DFT results

* subsurface interstitial O under the Rh(100) surface, the most weakly bound atom of an adsorbed layer of 10.4 O atoms/nm² (6 per cell), with the others left on the surface, most stable site up to 2.15 Å deep: r2SCAN+rVV10 on rescaled rev-vdW-DF2 geometries (remark: the same calculation in rev-vdW-DF2 missed its lab check on pure metals; the layer reconstructs the surface, and other reconstructions may be lower) relative energy vs. surface O 0.76 eV